crystal & space group & theory & remark & HSE06 conduction-band effective mass in the heavy-mass direction [mₑ] \\
\hline
rhombohedral SrGa2As2O7 & R32, rhombohedral & HSE06 & or more & 50 \\